| Compound | System | Theory | Remark | Energy of the initial state relative to the neutral dangling bond alone and HF in the gas [eV] | Energy of the transition state relative to the neutral dangling bond alone and HF in the gas [eV] | Reaction energy from separated reactants to separated products [eV] |
|---|---|---|---|---|---|---|
| Si DB backed by three O atoms near the Si(001)/SiO2 interface | 3.1 Å into the amorphous SiO2 from interface 1, total charge 0, reaction: Si• + HF → Si-F + H | LC-ωPBE | one path at one site in one model; not checked against measurements | -0.26 | 0.67 | -1.14 |